Calculations on intact adsorbed Ti(OiPr)4 on bare C54-TiSi2(001) (coverage 0.64 per nm²) with r²SCAN on r²SCAN+rVV10 geometries (remark: the thin slab distorts; the surface is metastable, as it has a lower form) yield a work function with the adsorbate of 3.34 eV. With r²SCAN on r²SCAN+rVV10 geometries, we obtain for reacted SiCl4 (split into Cl3Si (on Pd) and Cl (on Pd)) on bare Pd(111) (coverage 0.95 per nm²) (remark: other products may be lower) a work function with the adsorbate of 5.64 eV. Calculations on reacted W(CO)6 (split into C5O5W (on Cu) and CO (on Cu)) on bare (100)-oriented copper surface (at a coverage of 0.99/nm²) with r²SCAN on r²SCAN+rVV10 geometries (remark: other products may be lower) yield a work function with the adsorbate of 5.18 eV. Calculations on reacted HCOOH (split into CHO2 (on Ti) and H (on Ti)) on bare (0001)-oriented titanium surface (at a coverage of 0.84/nm²) with r²SCAN on r²SCAN+rVV10 geometries (remark: other products may be lower) yield a work function with the adsorbate of 4.19 eV. With r²SCAN on r²SCAN+rVV10 geometries, we obtain for intact adsorbed O3 on TiN(111), with a full layer of NH in the places of the next N (coverage 1.08 per nm²) (remark: an idealized termination; at best metastable, as a reacted form is lower; a bond of the surface opens) a work function with the adsorbate of 4.16 eV. With r²SCAN on r²SCAN+rVV10 geometries, we obtain for intact adsorbed TaCl5 on bare (0001)-oriented cobalt surface (at a coverage of 1.19/nm²) a work function with the adsorbate of 5.48 eV. With r²SCAN on r²SCAN+rVV10 geometries, we obtain for intact adsorbed Zr(NMe2)4 on bare (111)-oriented aluminum surface (at a coverage of 0.91/nm²) a work function with the adsorbate of 2.86 eV.